Computed values

At the r2SCAN+rVV10 level, monoclinic Y6Ge3TeSe2 (C2/m) shows a states at Fermi level with spin-orbit coupling of 0.13 per eV per atom.